Ga2AlAs3 (I-4m2), (001) plane strained biaxially by +3% by DFT-PBE -> lattice strain Δd/d_0 of the (001) planes -2.709 %